Crystal & Case & Functional & Remark & Core-level Rh 3d5/2 binding energy (from the Fermi level, calibrated to one measured line) [eV] & Core-level Rh 3d5/2 binding-energy shift (relative to the substrate's own line) [eV] & Initial-state part of the Rh 3d5/2 shift (relative to the substrate's own line) [eV] & Final-state (screening) part of the Rh 3d5/2 shift (relative to the substrate's own line) [eV] \\
\hline
bare Rh(111) & surface Rh atom (bonded to 9 Rh, and to Cl and Al of the adsorbate; 0.1 Å above the adsorbate-free surface's top heavy atom) beside reacted AlMe2Cl (split into CH3AlCl (on Rh) and CH3 (on Rh)), coverage 1.01 per nm² & r²SCAN ΔSCF on r²SCAN+rVV10 geometries & its lab check passed, but had no case like this; other products may be lower & 307.01 & -0.21 & -0.31 & 0.10 \\